formula & case & method & remark & initial-state ΔBE(Ga 1s) vs. the Ga mean in the defect-free film [eV] & Ga 1s binding energy shift in the initial-state approximation, relative to the same atom without the defect [eV] \\
\hline
a-InGaZnO$_{4}$ at a low density of 5.24 g/cm³ & Ga atom (bonded to 4 O; 2.59 Å from the defect) at an O vacancy (charge +2; the missing O was bonded to 2 Ga and 1 Zn; nearest metals Ga at 2.2 Å, Zn at 2.3 Å, Ga at 2.6 Å, Zn at 3.0 Å and Ga at 3.3 Å) & r²SCAN & not checked against measurements; a learned potential made the glass; the structure isn't a minimum in HSE06; includes a lasting rearrangement of the glass; without the cell's charged background, about 0.2 eV higher per unit of positive charge; with the core hole its sign may differ & 0.70 & 0.21 \\
a-In–Ga–Zn–O with cation ratio In:Ga:Zn = 1:3:2 & Ga atom (bonded to 4 O; 3.24 Å from the defect) at an O vacancy holding one H (charge -1; as H on metal; the missing O was bonded to 2 Ga and 1 Zn; nearest metals Zn at 1.2 Å, Ga at 1.8 Å, Ga at 2.2 Å, Zn at 3.1 Å and Zn at 3.6 Å) & r²SCAN & not checked against measurements; a learned potential made the glass; metals trap two of the electrons, and in HSE06 such forms are almost never as stable as charge +1; includes a lasting rearrangement of the glass; without the cell's charged background, about 0.2 eV higher per unit of positive charge; with the core hole its sign may differ & -0.10 & 0.05 \\
amorphous In-Ga-O with In:Ga = 1:1 & Ga atom (bonded to 5 O; 2.51 Å from the defect) at interstitial H (charge -1; as a hydroxyl; nearest metals Ga at 2.5 Å, In at 2.6 Å, In at 2.8 Å, In at 2.9 Å and In at 3.0 Å) & r²SCAN & not checked against measurements; a learned potential made the glass; metals trap two of the electrons, and in HSE06 such forms are almost never as stable as charge +1; includes a lasting rearrangement of the glass; without the cell's charged background, about 0.2 eV higher per unit of positive charge; with the core hole its sign may differ & -0.30 & 0.10 \\
amorphous Ga2O3 & Ga atom (bonded to 6 O; to 5 O without the defect; 3.87 Å from the defect) at an O vacancy holding one H (charge +1; as H on metal; the missing O was bonded to 3 Ga; nearest metals Ga at 1.7 Å, Ga at 2.0 Å, Ga at 2.0 Å, Ga at 2.9 Å and Ga at 3.1 Å) & r²SCAN & not checked against measurements; a learned potential made the glass; without the cell's charged background, about 0.2 eV higher per unit of positive charge; with the core hole its sign may differ & -0.05 & 0.15 \\
a-In–Ga–Zn–O with cation ratio In:Ga:Zn = 1:4:1 & Ga atom (with a share of the trapped electrons; neighbours O at 1.86, 1.88 and 1.90 Å; nearest metal Ga at 2.52 Å; 1.61 Å from the defect) at an O vacancy (charge 0; the missing O was bonded to 3 Ga; nearest metals Ga at 1.6 Å, Ga at 1.7 Å, Ga at 2.4 Å, Ga at 2.8 Å and Ga at 3.2 Å) & r²SCAN & not checked against measurements; a learned potential made the glass; with the core hole its sign may differ & 0.31 & 0.15 \\
a-In–Ga–Zn–O with cation ratio In:Ga:Zn = 1:3:6 & Ga atom (bonded to 4 O; to 5 O without the defect; 2.86 Å from the defect) at an O vacancy (charge +2; the missing O was bonded to 1 Ga and 3 Zn; nearest metals Zn at 2.1 Å, Zn at 2.4 Å, Ga at 2.5 Å, Ga at 2.9 Å and Zn at 3.2 Å) & r²SCAN & not checked against measurements; a learned potential made the glass; the structure isn't a minimum in HSE06; includes a lasting rearrangement of the glass; without the cell's charged background, about 0.2 eV higher per unit of positive charge; with the core hole its sign may differ & -0.03 & -0.02 \\